Relaxed structures from a DFT study of interstitial H in amorphous In-Ga-Sn oxide (In:Ga:Sn = 1:1:1)

They can include metastable forms and reference structures, such as a clean host or a free molecule. Learned potentials proposed many of the starting structures, and made any amorphous part.

A periodic cell (Ga19HIn19O95Sn19, charge +1), relaxed in r2SCAN:
153
Lattice="12.4554 0 0 0 12.4554 0 0 0 12.4554" pbc="T T T"
O 7.643 2.906 0.041
O 0.179 6.876 0
O 6.198 0.402 0.137
In 10.304 6.795 0.066
O 5.163 4.716 0.23
Sn 0.482 8.938 0.374
O 0.997 11.096 0.409
O 2.551 3.783 0.744
O 7.171 6.492 0.669
O 4.226 11.153 0.855
O 9.116 0.874 0.987
O 0.003 1.141 0.974
Sn 1.393 5.462 0.972
In 7.901 11.628 1.003
In 4.696 6.456 1.431
O 11.294 8.587 1.477
In 10.837 12.297 1.572
In 4.882 0.435 1.911
O 2.881 1.184 2.004
In 8.614 2.579 2.043
O 1.639 9.017 1.96
In 2.516 10.873 1.988
O 9.653 6.497 2.09
O 2.729 6.219 2.219
O 7.269 8.56 2.189
Ga 2.808 2.983 2.349
O 12.329 5.654 2.341
O 4.279 8.463 2.294
H 8.131 9.002 2.262
O 9.548 10.809 2.281
Sn 7.707 6.311 2.648
O 6.57 11.477 2.631
Ga 0.842 1.075 2.661
O 7.618 4.254 2.653
O 6.064 1.777 2.887
Sn 5.625 9.716 2.899
O 1.042 2.886 3.08
O 10.51 3.148 3.057
Sn 11.226 7.418 3.074
O 5.742 6.005 3.156
O 1.291 11.866 3.311
O 4.131 11.182 3.414
O 11.546 0.594 3.475
In 2.535 7.945 3.509
O 3.789 3.688 3.699
Sn 12.056 4.241 3.73
O 8.723 1.33 3.822
In 5.983 3.695 3.92
O 9.671 8.405 4.079
Ga 9.638 10.316 4.078
O 0.443 7.83 4.24
In 6.927 0.435 4.409
O 10.942 5.99 4.613
Sn 10.398 1.816 4.745
O 7.752 6.386 4.659
O 5.923 8.924 4.687
O 1.168 5.131 4.826
O 8.198 11.159 4.858
O 3.608 6.889 5.048
O 2.779 9.494 5.096
O 11.142 10.387 5.146
In 0.239 11.773 5.122
Sn 3.17 4.934 5.153
Ga 3.705 11.154 5.203
O 6.507 2.253 5.47
O 11.58 3.358 5.471
In 5.817 6.917 5.578
O 5.213 4.767 5.657
Sn 9.309 7.07 5.663
Sn 0.114 6.606 5.832
O 5.441 11.752 5.808
In 6.963 10.073 6.042
O 2.283 12.046 5.951
O 11.407 0.706 6.096
O 9.397 2.469 6.532
O 10.986 7.861 6.559
O 7.872 8.182 6.646
Ga 2.915 8.395 6.553
O 9.238 5.35 6.799
Ga 7.623 2.255 6.912
O 1.732 7.038 6.931
O 2.936 4.3 7.025
O 4.698 8.431 7.044
Ga 11.067 9.893 7.013
Sn 10.725 3.855 7.289
O 0.027 11.198 7.291
O 11.943 5.478 7.427
O 7.348 0.483 7.462
O 9.284 10.277 7.46
In 4.922 3.712 7.619
O 6.31 6.196 7.705
Ga 5.518 12.449 7.732
Ga 11.841 0.743 7.903
Sn 2.003 11.531 7.892
O 4.633 1.628 7.979
O 6.989 3.546 8.035
O 2.193 9.443 8.086
O 6.614 10.286 8.11
O 4.042 11.257 8.054
O 1.275 0.924 8.279
O 11.89 2.618 8.373
Sn 7.989 5.294 8.429
In 2.384 5.75 8.517
Sn 8.15 8.851 8.596
In 11.145 6.98 8.71
O 11.544 9.066 8.674
In 8.622 11.932 8.745
Sn 4.802 9.421 8.766
O 9.053 7.087 8.954
O 9.536 4.086 9.055
O 10.572 0.219 9.18
Ga 1.191 2.582 9.27
O 4.292 4.968 9.322
Ga 5.487 6.464 9.369
O 3.846 7.496 9.398
O 0.818 7.094 9.501
O 1.141 4.456 9.593
O 6.484 8.193 9.711
Sn 0.832 9.136 9.651
O 5.702 0.001 9.846
O 1.234 11.134 9.819
Ga 4.338 1.43 9.852
O 2.927 2.636 9.971
O 8.742 10.203 10.003
O 6.932 5.501 10.242
O 8.285 0.827 10.454
O 11.116 5.826 10.54
O 4.335 9.815 10.619
O 5.443 2.614 10.786
Ga 10.161 4.194 10.779
Ga 0.538 5.729 10.827
Ga 10.056 0.79 10.922
O 0.641 1.522 10.874
O 3.454 0.201 11.138
Ga 3.404 7.762 11.207
O 11.798 9.268 11.206
In 3.753 4.06 11.289
Ga 10.057 9.908 11.255
Ga 6.887 1.636 11.356
O 10.639 2.5 11.426
O 1.943 8.846 11.38
Sn 1.543 12.289 11.39
Sn 5.143 11.383 11.516
O 2.503 5.974 11.608
In 6.979 8.281 11.902
O 9.136 8.417 11.925
O 10.372 11.646 11.939
O 9.16 5.038 12.048
Sn 7.097 4.756 12.114
O 4.955 7.53 12.1
Ga 12.334 2.528 12.235
O 6.792 10.314 12.249
O 0.105 4.314 12.263

A periodic cell (Ga19HIn19O95Sn19, charge +1), relaxed in HSE06:
153
Lattice="12.4554 0 0 0 12.4554 0 0 0 12.4554" pbc="T T T"
O 6.185 0.403 0.15
O 7.627 2.951 0.079
In 10.291 6.804 0.067
O 5.174 4.769 0.175
Sn 0.493 8.925 0.37
O 1.025 11.102 0.388
O 7.196 6.494 0.663
O 2.581 3.809 0.769
O 4.202 11.179 0.849
O 9.056 0.878 1.025
O 12.41 1.158 0.992
Sn 1.395 5.457 0.963
In 7.871 11.622 1.03
In 4.689 6.468 1.432
O 11.308 8.543 1.464
In 10.789 12.335 1.58
In 4.864 0.423 1.923
O 2.876 1.188 2.01
O 1.629 9.04 1.962
In 2.502 10.89 1.99
In 8.607 2.591 2.078
O 9.644 6.488 2.087
O 2.717 6.257 2.182
O 7.246 8.558 2.209
O 12.333 5.631 2.334
O 4.272 8.469 2.316
H 8.105 8.996 2.279
O 9.544 10.819 2.284
Ga 2.796 2.978 2.36
Sn 7.701 6.291 2.648
O 6.548 11.455 2.645
Ga 0.813 1.078 2.66
O 7.615 4.24 2.736
O 6.03 1.745 2.923
Sn 5.614 9.702 2.929
O 1.031 2.88 3.086
O 10.509 3.145 3.066
O 5.747 6.014 3.132
Sn 11.228 7.394 3.065
O 1.277 11.881 3.315
O 4.116 11.168 3.419
O 11.523 0.594 3.476
In 2.53 7.951 3.506
O 3.779 3.695 3.703
Sn 12.056 4.237 3.729
O 8.717 1.341 3.852
In 5.969 3.655 3.95
O 9.705 8.402 4.074
Ga 9.645 10.311 4.077
O 0.444 7.804 4.224
In 6.928 0.42 4.417
O 10.95 5.989 4.604
O 7.753 6.436 4.648
O 5.914 8.92 4.712
Sn 10.398 1.822 4.75
O 1.164 5.121 4.827
O 8.191 11.139 4.854
O 3.614 6.865 5.02
O 2.79 9.473 5.105
In 0.23 11.779 5.123
Sn 3.164 4.931 5.152
O 11.137 10.401 5.159
Ga 3.704 11.139 5.211
O 6.51 2.224 5.486
O 11.565 3.367 5.463
In 5.802 6.9 5.543
O 5.211 4.756 5.65
Sn 9.32 7.08 5.656
Sn 0.117 6.601 5.822
O 5.44 11.739 5.815
In 6.968 10.062 6.047
O 2.27 12.014 5.957
O 11.429 0.728 6.086
O 9.402 2.473 6.535
O 11.003 7.857 6.546
O 7.925 8.212 6.648
Ga 2.904 8.402 6.578
O 9.246 5.358 6.779
Ga 7.63 2.246 6.921
O 1.749 7.009 6.91
O 2.947 4.287 7.009
Ga 11.069 9.897 7.025
O 4.681 8.423 7.067
Sn 10.731 3.854 7.281
O 0.012 11.214 7.301
O 11.932 5.481 7.411
O 7.344 0.482 7.492
O 9.3 10.292 7.49
In 4.922 3.697 7.606
O 6.339 6.226 7.675
Ga 5.507 12.442 7.742
Ga 11.845 0.744 7.897
Sn 1.992 11.515 7.892
O 4.642 1.629 7.994
O 6.991 3.569 8.001
O 4.03 11.234 8.045
O 2.146 9.437 8.072
O 6.625 10.269 8.104
O 1.278 0.907 8.296
O 11.903 2.619 8.356
Sn 7.998 5.307 8.396
In 2.385 5.727 8.499
Sn 8.172 8.855 8.598
In 11.153 6.97 8.7
O 11.555 9.044 8.674
Sn 4.832 9.42 8.772
In 8.614 11.933 8.764
O 9.066 7.089 8.934
O 9.546 4.109 9.032
O 10.553 0.243 9.168
Ga 1.202 2.571 9.276
O 4.299 4.971 9.285
Ga 5.498 6.466 9.328
O 3.874 7.499 9.408
O 0.831 7.086 9.489
O 1.148 4.449 9.575
O 6.51 8.194 9.712
Sn 0.83 9.121 9.655
O 1.245 11.113 9.814
O 5.687 12.435 9.843
Ga 4.353 1.432 9.866
O 2.937 2.639 9.988
O 8.753 10.204 10.006
O 6.936 5.495 10.203
O 8.276 0.847 10.473
O 11.134 5.828 10.533
O 4.357 9.823 10.611
O 5.454 2.607 10.803
Ga 10.171 4.208 10.755
Ga 0.554 5.724 10.818
Ga 10.053 0.8 10.906
O 0.658 1.506 10.888
O 3.454 0.196 11.125
Ga 3.414 7.748 11.205
O 11.807 9.291 11.218
In 3.761 4.069 11.28
Ga 10.06 9.923 11.272
Ga 6.899 1.655 11.407
O 10.642 2.509 11.404
O 1.943 8.824 11.371
Sn 1.558 12.271 11.366
Sn 5.137 11.388 11.521
O 2.51 5.961 11.591
In 6.974 8.296 11.905
O 9.136 8.427 11.928
O 10.358 11.672 11.945
O 9.16 5.057 12.008
Sn 7.101 4.786 12.077
O 4.952 7.571 12.134
Ga 12.328 2.519 12.226
O 0.14 4.298 12.247
O 6.788 10.325 12.253
O 0.193 6.865 12.449

A periodic cell (Ga19HIn19O95Sn19, charge -1), relaxed in r2SCAN:
153
Lattice="12.4554 0 0 0 12.4554 0 0 0 12.4554" pbc="T T T"
O 7.642 2.878 0.041
O 5.881 0.522 0.109
O 0.13 6.807 0.055
In 10.268 6.854 0.093
O 5.162 4.737 0.218
Sn 0.457 8.847 0.417
O 1.005 10.902 0.431
O 7.165 6.496 0.742
O 0.391 0.927 0.843
O 10.407 1.806 0.826
O 2.614 3.699 0.809
H 8.46 0.256 0.922
O 4.229 10.993 0.913
Sn 1.361 5.328 0.984
In 7.864 11.075 1.207
In 4.646 6.427 1.454
O 11.249 8.509 1.499
In 10.843 12.373 1.519
O 7.117 9.08 1.769
In 4.844 0.385 1.944
In 8.856 2.655 1.899
O 1.593 8.883 2.015
In 2.474 10.738 2.022
O 9.652 6.424 2.118
O 2.894 1.141 2.193
O 2.697 6.113 2.245
O 9.764 10.827 2.328
Ga 2.825 2.954 2.429
O 12.355 5.638 2.415
O 4.21 8.351 2.378
Ga 0.935 1.003 2.647
O 7.643 4.146 2.633
Sn 7.734 6.146 2.667
O 6.453 11.54 2.724
O 5.921 1.797 2.927
Sn 5.542 9.696 2.859
O 1.028 2.865 3.067
O 5.749 5.895 3.145
Sn 11.226 7.358 3.103
O 10.447 3.334 3.247
O 1.256 11.76 3.33
O 11.62 0.691 3.421
O 4.045 11.083 3.452
O 8.825 1.272 3.574
In 2.494 7.84 3.565
O 3.76 3.657 3.802
Sn 12.125 4.231 3.813
In 5.961 3.661 3.92
O 9.685 8.381 4.096
Ga 9.691 10.284 4.082
In 7.001 0.477 4.288
O 0.421 7.822 4.294
O 7.74 6.402 4.644
O 6.005 8.89 4.625
Sn 10.401 1.838 4.697
O 10.944 5.986 4.675
O 8.244 11.182 4.82
O 1.192 5.154 4.898
O 3.635 6.857 5.085
O 2.726 9.449 5.141
In 0.228 11.764 5.133
Sn 3.189 4.92 5.234
O 11.168 10.346 5.183
Ga 3.662 11.11 5.248
O 6.612 2.226 5.411
O 11.664 3.309 5.535
In 5.808 6.93 5.591
O 5.235 4.737 5.702
Sn 9.295 7.091 5.671
O 5.403 11.728 5.827
Sn 0.097 6.624 5.891
O 11.314 0.652 6.045
In 6.972 10.109 5.992
O 2.241 12.01 6.004
O 9.368 2.497 6.459
O 10.96 7.877 6.607
O 7.822 8.176 6.645
Ga 2.865 8.425 6.638
O 9.174 5.361 6.747
Ga 7.613 2.258 6.916
O 1.735 7.021 6.978
O 4.676 8.482 7.026
O 2.929 4.323 7.103
Ga 11.033 9.916 7.053
Sn 10.694 3.867 7.261
O 12.424 11.236 7.338
O 11.886 5.498 7.449
O 9.231 10.273 7.426
O 7.28 0.513 7.489
Ga 5.433 0.034 7.704
In 4.894 3.741 7.711
O 6.238 6.214 7.732
Ga 11.779 0.737 7.855
O 4.547 1.659 7.973
O 6.969 3.558 8.022
O 3.993 11.236 8.043
Sn 1.941 11.547 7.978
O 2.095 9.459 8.12
O 6.635 10.326 8.092
O 1.216 0.939 8.282
O 11.829 2.596 8.298
Sn 7.939 5.332 8.388
In 2.332 5.746 8.613
Sn 8.13 8.861 8.603
In 11.123 7.005 8.747
O 11.496 9.098 8.719
Sn 4.862 9.454 8.744
In 8.516 11.923 8.765
O 9.019 7.096 8.943
O 9.496 4.185 8.986
O 10.462 0.224 9.082
Ga 1.045 2.559 9.356
O 4.253 5.005 9.387
Ga 5.459 6.496 9.431
O 3.845 7.554 9.415
O 0.768 7.098 9.533
O 0.991 4.444 9.564
O 6.44 8.241 9.7
Sn 0.782 9.153 9.713
O 5.552 0.014 9.811
Ga 4.235 1.443 9.874
O 1.186 11.149 9.924
O 2.826 2.64 10.003
O 8.794 10.204 9.97
O 6.918 5.511 10.245
O 8.215 0.828 10.479
O 11.073 5.893 10.582
O 4.229 9.872 10.575
O 5.406 2.648 10.73
Ga 10.102 4.291 10.714
Ga 10.033 0.873 10.809
O 0.438 1.511 10.867
O 10.664 2.606 10.944
Ga 0.505 5.691 10.882
O 3.301 0.208 11.215
Ga 3.57 8.153 11.176
In 3.692 4.034 11.338
O 11.754 9.209 11.255
Ga 10.069 9.987 11.265
Ga 6.802 1.613 11.396
O 1.897 8.749 11.41
Sn 5.022 11.456 11.534
O 2.359 5.772 11.627
Sn 1.363 12.358 11.564
O 6.755 10.464 11.919
O 10.47 11.754 11.864
O 9.114 8.507 11.97
Sn 7.082 4.759 12.118
O 9.126 5.056 12.065
O 4.955 7.554 12.134
In 6.951 8.404 12.122
Ga 11.988 2.426 12.344
O 0.017 4.197 12.357

A periodic cell (Ga19HIn19O95Sn19, charge -1), relaxed in HSE06:
153
Lattice="12.4554 0 0 0 12.4554 0 0 0 12.4554" pbc="T T T"
O 0.133 6.8 0.05
O 5.866 0.539 0.12
O 7.617 2.929 0.069
O 5.164 4.8 0.148
In 10.27 6.853 0.092
Sn 0.475 8.836 0.418
O 1.031 10.896 0.418
O 0.366 0.913 0.842
O 10.383 1.807 0.812
O 2.64 3.715 0.831
O 7.188 6.488 0.752
H 8.447 0.261 0.943
O 4.215 11.018 0.92
Sn 1.363 5.318 0.973
In 7.842 11.09 1.236
In 4.644 6.429 1.457
O 11.277 8.487 1.502
In 10.81 12.386 1.52
O 7.105 9.109 1.794
In 8.869 2.666 1.911
In 4.834 0.386 1.952
O 1.613 8.9 2.009
In 2.464 10.76 2.029
O 9.652 6.418 2.11
O 2.887 1.136 2.187
O 2.688 6.145 2.205
O 9.755 10.835 2.331
Ga 2.817 2.942 2.438
O 12.365 5.62 2.411
O 4.231 8.338 2.411
Ga 0.914 1 2.641
O 7.686 4.115 2.732
Sn 7.743 6.098 2.67
O 6.43 11.543 2.744
O 5.899 1.786 2.948
Sn 5.534 9.696 2.889
O 1.025 2.852 3.075
O 5.762 5.842 3.107
Sn 11.232 7.337 3.095
O 10.48 3.316 3.236
O 1.255 11.774 3.345
O 11.603 0.684 3.409
O 4.032 11.062 3.465
O 8.836 1.281 3.577
In 2.499 7.843 3.562
O 3.75 3.655 3.805
Sn 12.137 4.228 3.81
In 5.953 3.638 3.938
O 9.722 8.378 4.094
Ga 9.698 10.28 4.082
In 7.019 0.481 4.274
O 0.427 7.795 4.278
O 7.731 6.463 4.622
Sn 10.412 1.841 4.69
O 10.951 5.985 4.664
O 5.991 8.898 4.651
O 8.239 11.173 4.816
O 1.192 5.145 4.898
O 3.649 6.829 5.052
In 0.224 11.764 5.14
Sn 3.188 4.913 5.228
O 2.731 9.424 5.155
O 11.162 10.361 5.199
Ga 3.656 11.09 5.263
O 6.621 2.197 5.415
O 11.651 3.32 5.524
In 5.795 6.928 5.58
O 5.231 4.724 5.697
Sn 9.301 7.103 5.661
Sn 0.097 6.618 5.878
O 5.386 11.709 5.851
O 11.339 0.672 6.033
In 6.972 10.115 5.995
O 2.224 11.972 6.021
O 9.371 2.499 6.447
O 10.973 7.872 6.595
O 7.862 8.207 6.639
O 9.175 5.371 6.722
Ga 2.846 8.434 6.669
Ga 7.619 2.247 6.919
O 1.745 6.996 6.958
O 4.653 8.472 7.048
O 2.932 4.303 7.08
Ga 11.033 9.916 7.068
Sn 10.695 3.863 7.248
O 11.873 5.499 7.429
O 12.405 11.246 7.355
O 7.275 0.518 7.525
O 9.244 10.286 7.457
Ga 5.422 0.025 7.714
In 4.891 3.729 7.695
O 6.262 6.239 7.695
Ga 11.771 0.734 7.855
O 4.555 1.66 7.986
O 6.97 3.578 7.985
Sn 1.924 11.533 7.99
O 2.052 9.454 8.118
O 6.639 10.328 8.083
O 3.975 11.221 8.057
O 1.208 0.922 8.297
O 11.829 2.593 8.282
Sn 7.946 5.343 8.354
In 2.315 5.709 8.585
Sn 8.141 8.865 8.597
In 11.128 6.994 8.734
O 11.505 9.074 8.723
Sn 4.886 9.457 8.748
In 8.508 11.922 8.789
O 9.027 7.099 8.914
O 9.502 4.204 8.96
O 10.438 0.247 9.083
O 4.246 5.018 9.339
Ga 1.044 2.545 9.359
Ga 5.462 6.507 9.381
O 3.875 7.576 9.439
O 0.983 4.43 9.546
O 0.776 7.086 9.52
O 6.451 8.251 9.669
Sn 0.779 9.135 9.724
O 5.532 0.006 9.82
Ga 4.237 1.444 9.885
O 1.192 11.129 9.931
O 2.826 2.64 10.012
O 8.794 10.196 9.977
O 6.912 5.514 10.199
O 8.201 0.842 10.506
O 11.086 5.892 10.571
O 4.255 9.896 10.572
O 5.402 2.65 10.74
Ga 10.109 4.297 10.688
Ga 10.018 0.879 10.816
O 0.441 1.499 10.875
O 10.659 2.61 10.943
Ga 0.512 5.684 10.87
O 3.291 0.207 11.22
Ga 3.609 8.202 11.181
In 3.688 4.041 11.326
O 11.766 9.221 11.268
Ga 10.069 9.985 11.274
Ga 6.801 1.641 11.431
O 1.905 8.723 11.405
Sn 5.021 11.472 11.548
O 2.337 5.729 11.616
Sn 1.363 12.347 11.557
O 10.448 11.756 11.87
O 9.118 5.08 12.013
O 9.118 8.505 11.983
O 6.746 10.476 11.95
Sn 7.082 4.797 12.072
O 4.966 7.614 12.182
In 6.96 8.426 12.177
Ga 11.982 2.418 12.341
O 0.027 4.18 12.361

A periodic cell (Ga19In19O95Sn19), relaxed in r2SCAN:
152
Lattice="12.4554 0 0 0 12.4554 0 0 0 12.4554" pbc="T T T"
O 0.172 6.847 0.02
O 6.032 0.436 0.066
In 10.241 6.921 0.09
O 5.179 4.684 0.254
Sn 0.471 8.911 0.389
O 1.003 10.957 0.443
O 7.183 6.554 0.568
O 10.366 1.804 0.748
O 2.602 3.775 0.72
O 0.413 0.985 0.853
O 4.189 11.086 0.861
Sn 1.349 5.383 0.967
In 8.139 10.259 1.276
In 4.634 6.427 1.443
O 11.271 8.543 1.476
In 10.917 12.447 1.55
In 4.952 0.338 1.881
In 8.934 2.847 1.855
O 1.581 8.908 2.009
In 2.544 10.719 2.024
O 2.992 1.194 2.102
O 9.645 6.512 2.093
O 2.69 6.151 2.222
O 7.216 8.589 2.209
Ga 2.902 3 2.322
O 4.197 8.438 2.333
O 7.629 4.348 2.431
O 12.352 5.661 2.386
O 9.793 10.89 2.353
O 6.676 11.332 2.539
Ga 1.06 1.036 2.627
Sn 7.672 6.483 2.586
O 6.051 1.762 2.82
Sn 5.599 9.64 2.949
O 1.119 2.907 3.034
O 5.747 6.01 3.121
Sn 11.247 7.381 3.081
O 10.53 3.358 3.207
O 1.385 11.81 3.339
O 11.72 0.709 3.422
O 8.95 1.288 3.421
O 4.182 11.144 3.438
In 2.508 7.867 3.557
O 3.868 3.717 3.667
In 6.074 3.697 3.813
Sn 12.201 4.251 3.798
In 7.145 0.457 4.116
O 9.721 8.424 4.085
Ga 9.74 10.313 4.138
O 0.438 7.846 4.274
O 7.758 6.419 4.607
Sn 10.459 1.858 4.665
O 10.97 6.005 4.652
O 5.929 8.922 4.756
O 8.281 11.21 4.832
O 1.246 5.189 4.86
Sn 3.257 4.918 5.149
O 3.664 6.868 5.063
O 2.773 9.48 5.111
In 0.298 11.808 5.127
O 11.237 10.378 5.176
Ga 3.714 11.145 5.228
O 6.747 2.211 5.269
O 11.714 3.327 5.51
O 5.291 4.709 5.631
In 5.841 6.917 5.589
Sn 9.312 7.088 5.637
Sn 0.116 6.644 5.866
O 5.427 11.729 5.855
O 11.341 0.665 6.037
In 6.982 10.164 6.025
O 2.292 12.03 6.003
O 9.41 2.516 6.408
O 10.97 7.892 6.589
O 7.863 8.199 6.619
Ga 2.888 8.447 6.611
Ga 7.646 2.241 6.839
O 9.209 5.382 6.751
O 2.971 4.326 7.022
O 1.738 7.06 6.954
Ga 11.074 9.944 7.044
O 4.669 8.452 7.079
Sn 10.725 3.879 7.24
O 0.009 11.26 7.333
O 11.927 5.509 7.435
O 9.267 10.309 7.425
O 7.329 0.51 7.466
Ga 5.485 0.021 7.722
In 4.922 3.712 7.651
O 6.261 6.188 7.692
Ga 11.807 0.743 7.86
O 4.585 1.644 7.97
O 7.001 3.541 7.951
Sn 1.981 11.579 7.978
O 2.14 9.483 8.119
O 6.628 10.292 8.117
O 4.014 11.272 8.093
O 1.243 0.964 8.27
O 11.855 2.61 8.287
Sn 7.957 5.315 8.382
In 2.334 5.725 8.527
Sn 8.146 8.871 8.553
In 11.128 7.03 8.705
O 11.517 9.12 8.7
Sn 4.796 9.448 8.777
In 8.572 11.948 8.766
O 9.527 4.197 8.979
O 9.024 7.115 8.966
O 10.532 0.208 9.14
O 4.261 4.946 9.338
Ga 1.069 2.566 9.354
Ga 5.442 6.438 9.365
O 3.803 7.469 9.387
O 0.782 7.121 9.516
O 1.033 4.466 9.582
O 6.458 8.163 9.656
Sn 0.801 9.185 9.691
O 5.649 0.015 9.82
Ga 4.261 1.421 9.863
O 1.2 11.177 9.917
O 2.846 2.632 9.997
O 8.757 10.188 9.981
O 6.918 5.479 10.239
O 8.264 0.854 10.441
O 11.05 5.964 10.577
O 4.366 9.794 10.634
O 5.418 2.631 10.727
Ga 10.114 4.328 10.713
Ga 10.053 0.929 10.845
Ga 0.476 5.731 10.843
O 0.475 1.511 10.871
O 10.729 2.654 10.911
O 3.37 0.193 11.153
Ga 3.291 7.644 11.178
O 11.73 9.246 11.237
Ga 10.067 10.049 11.249
Ga 6.826 1.594 11.342
In 3.756 4.018 11.303
O 1.918 8.814 11.385
Sn 5.097 11.4 11.527
O 2.443 5.908 11.577
Sn 1.444 12.374 11.555
In 6.787 8.234 11.785
O 10.31 11.781 11.971
O 9.167 5.061 12.094
O 4.833 7.447 12.086
Sn 7.104 4.73 12.153
O 9.059 8.714 12.203
O 6.722 10.237 12.199
Ga 12.03 2.457 12.317
O 0.044 4.247 12.309
O 7.698 2.852 12.44

A periodic cell (Ga19HIn19O95Sn19, charge +1), relaxed in r2SCAN:
153
Lattice="12.4554 0 0 0 12.4554 0 0 0 12.4554" pbc="T T T"
In 10.212 6.712 0.006
O 0.062 6.924 0.045
O 6.155 0.426 0.111
O 7.605 2.855 0.062
O 5.123 4.746 0.227
Sn 0.427 8.972 0.38
O 1.025 11.096 0.44
O 7.237 6.414 0.604
O 2.493 3.794 0.723
O 4.201 11.186 0.815
In 7.845 11.665 0.889
O 0.072 1.161 0.968
Sn 1.357 5.499 0.965
O 9.071 0.844 1.096
In 4.644 6.498 1.449
O 11.259 8.771 1.593
In 10.867 12.426 1.577
In 4.883 0.422 1.927
H 10.298 9.879 1.936
O 2.909 1.235 2.026
O 7.123 8.505 1.99
O 1.57 8.948 1.964
In 2.587 10.726 2.011
In 8.52 2.584 2.099
O 9.651 6.53 2.053
O 2.699 6.195 2.245
Ga 2.808 3.039 2.34
O 4.156 8.56 2.317
O 9.799 10.7 2.313
O 12.313 5.652 2.351
Ga 0.96 1.044 2.649
O 7.606 4.328 2.643
Sn 7.658 6.465 2.608
O 6.622 11.454 2.58
O 6.122 1.785 2.845
Sn 5.707 9.64 2.857
O 1.054 2.879 3.088
O 10.504 3.123 3.063
O 5.707 6.048 3.145
Sn 11.215 7.389 3.061
O 1.361 11.82 3.3
O 4.2 11.196 3.397
O 11.616 0.588 3.472
In 2.494 7.922 3.54
O 3.805 3.709 3.692
Sn 12.058 4.218 3.731
O 8.756 1.279 3.84
In 5.997 3.739 3.903
O 9.68 8.371 4.103
O 0.416 7.819 4.248
Ga 9.653 10.245 4.181
In 6.932 0.421 4.382
O 10.931 5.966 4.612
O 7.736 6.404 4.634
Sn 10.428 1.797 4.743
O 5.95 8.905 4.679
O 1.169 5.129 4.826
O 8.203 11.124 4.824
O 3.598 6.893 5.069
O 2.768 9.503 5.095
In 0.284 11.755 5.109
Sn 3.172 4.935 5.159
O 11.185 10.362 5.179
Ga 3.725 11.151 5.171
O 6.524 2.256 5.426
O 11.601 3.34 5.479
In 5.816 6.92 5.592
O 5.217 4.774 5.654
Sn 9.294 7.037 5.669
Sn 0.099 6.59 5.838
O 5.462 11.75 5.799
In 6.962 10.062 6.044
O 2.315 12.046 5.951
O 11.432 0.681 6.083
O 9.409 2.447 6.522
O 10.971 7.836 6.577
Ga 2.909 8.406 6.557
O 7.864 8.166 6.66
O 9.22 5.324 6.799
Ga 7.626 2.258 6.875
O 1.712 7.056 6.937
O 2.94 4.322 7.037
O 4.697 8.443 7.039
Ga 11.079 9.899 7.04
Sn 10.725 3.835 7.286
O 0.05 11.208 7.308
O 7.349 0.489 7.444
O 11.937 5.459 7.432
O 9.28 10.266 7.437
In 4.927 3.748 7.633
Ga 5.517 0.015 7.716
O 6.295 6.179 7.716
Ga 11.87 0.722 7.889
Sn 2.033 11.542 7.899
O 4.631 1.65 7.956
O 6.991 3.531 8.016
O 2.193 9.455 8.089
O 6.63 10.296 8.113
O 4.067 11.259 8.065
O 1.301 0.938 8.264
O 11.89 2.6 8.378
Sn 7.981 5.276 8.437
In 2.378 5.776 8.527
Sn 8.131 8.832 8.618
In 11.137 6.98 8.699
O 11.538 9.072 8.683
In 8.618 11.922 8.716
Sn 4.829 9.411 8.772
O 9.533 4.047 9.04
O 9.044 7.069 8.965
O 10.585 0.189 9.16
Ga 1.196 2.591 9.259
O 4.28 4.998 9.339
Ga 5.497 6.482 9.396
O 3.837 7.513 9.415
O 0.794 7.112 9.505
O 1.135 4.469 9.599
O 6.457 8.204 9.72
Sn 0.831 9.157 9.651
O 5.709 0.046 9.835
Ga 4.338 1.474 9.829
O 1.246 11.152 9.827
O 2.93 2.672 9.956
O 8.765 10.207 9.977
O 6.922 5.463 10.232
O 8.297 0.806 10.458
O 11.101 5.806 10.518
O 4.278 9.831 10.608
O 5.457 2.659 10.755
Ga 10.181 4.142 10.751
Ga 0.521 5.751 10.827
Ga 10.082 0.774 10.879
O 0.668 1.528 10.87
O 3.449 0.234 11.1
Ga 3.43 7.877 11.213
O 11.794 9.336 11.2
Ga 10.049 9.918 11.239
Ga 6.869 1.626 11.309
In 3.716 4.098 11.29
O 10.664 2.459 11.431
O 1.904 8.854 11.396
Sn 1.554 12.289 11.417
Sn 5.105 11.413 11.479
O 2.436 6.019 11.631
O 9.158 8.43 11.938
O 9.149 4.942 12.01
O 10.32 11.66 11.982
Sn 7.062 4.695 12.097
O 4.941 7.579 12.149
In 6.992 8.32 12.149
O 6.805 10.377 12.108
Ga 12.376 2.548 12.225
O 0.062 4.344 12.258
